transition-state theory on HSE06-D3(BJ)//r2SCAN+rVV10 predicts that the reaction Si (adatom) + Ga (top layer) → Si (top layer) + Ga (adatom) (an adatom's exchange into the top layer) on clean (110)-oriented GaAs surface (surface cell area 1.35 nm²) (remark: not checked against measurements) has a log10 of the rate constant of crossing the barrier in s⁻¹ (400 °C) of 6.3, a log10 of the rate constant of crossing the barrier in s⁻¹ (550 °C) of 7.5 and a log10 of the rate constant of crossing the barrier in s⁻¹ (700 °C) of 8.3.
r2SCAN gives an O atom (bonded to 3 In and 1 Zn at 1.97 to 2.27 Å) in amorphous In-Zn oxide (In:Zn = 2:1) (defect-free, quenched sample 2) (remark: such values missed their lab check; a learned potential made the glass; the sign means little, as η is near 1) a quadrupole coupling C_Q of ¹⁷O of -2.24 MHz and a field-gradient asymmetry η of 0.97.